DFT results

compound, space group, method, result
actinium oxyiodide, "Imm2, No. 44", r2SCAN+rVV10, theoretical density 7.21 g/cm³; cohesive energy 5.73 eV/atom
RuBi2Sb2I2, "Cm, No. 8", optB86b-vdW, theoretical density 7.29 g/cm³; energy above the convex hull of competing phases 82 meV atom⁻¹
Ti2VMoC4, P63/mmc, r2SCAN meta-GGA, theoretical density 6.17 g/cm³; energy above the convex hull of competing phases 28 meV atom⁻¹; cohesive energy 6.96 eV/atom; DOS at the Fermi level 0.33 per eV per atom
NaNbO2, "P-6m2, No. 187", r2SCAN meta-GGA, theoretical density 5.61 g/cm³; energy above the convex hull of competing phases 14 meV atom⁻¹; cohesive energy 5.75 eV/atom